{"formula": "triclinic Ba2AuN2", "sg": "P-1", "case": "neutral V_N defect, 30 atoms per supercell, pure elements as reference", "xc": "PET-OMat-S (machine-learned potential)", "formation enthalpy [eV]": 1.17}